Calculated properties

crystal & case & method & remark & shortest bond from adsorbate H to surface Si [Å] \\
\hline
atomic H adsorbed on Si-terminated C54-TiSi2(111) precovered with 8.8 Si per nm² & 1.36 nm² cell & rev-vdW-DF2 & - & 1.50 \\
H* on O-precovered, Si-terminated tetragonal MoSi$_2$(112) (7.3 O/nm²) & surface cell area 1.24 nm² & rev-vdW-DF2 & the surface itself rearranges; the layer rearranges into a lower form than its reference; the layer has a lower arrangement that the search missed; may include a further rebuilding of the surface & 1.52 \\